Compound & System & Theory & Remark & Calculated HOMO–LUMO gap of the doped supercell over the sampled k-points [eV] \\
\hline
Zr-doped Zn$_{2}$SnO$_{4}$ (P$_{4122}$), 12.5% Zr_Zn, 3.1×10²¹ cm⁻³ & neutral dopants periodically arranged on sites of symmetry 1 with 4-fold oxygen coordination, undoped lattice constants from r2SCAN, SOC omitted & LAK on r²SCAN geometries & not checked against measurements; the host is distorted throughout the cell; another form is close in energy, and other methods may prefer it & 1.523 \\
2H-WSe2 (P63/mmc) with F on 6.25% of the Se sites (2.0×10²¹ cm⁻³) & bulk layered crystal, periodic array of neutral dopants, at the undoped r2SCAN+rVV10 lattice, site symmetry m, no spin-orbit coupling & TASK on r²SCAN+rVV10 geometries & not checked against measurements; another form is close in energy, and other methods may prefer it; other states lie between the host-like edges & 0.813 \\
tungsten-doped rutile GeO$_{2}$ (P42/mnm), 6.25% Ge-site substitution, 2.2×10²¹ cm⁻³ & periodic neutral doping, host r2SCAN lattice, site symmetry 2/m 2/m 2/m, without spin-orbit coupling & HSE06 on r²SCAN geometries & not checked against measurements; another form is close in energy, and other methods may prefer it; other states lie between the host-like edges & 0.866 \\
SiGe (F-43m) with O on 3.12% of the Ge sites (7.3×10²⁰ cm⁻³) & ordered alloy, periodic array of neutral dopants, at the undoped r2SCAN lattice, site symmetry mm2, no spin-orbit coupling & TASK on r²SCAN geometries & not checked against measurements; other states lie between the host-like edges & 0.249 \\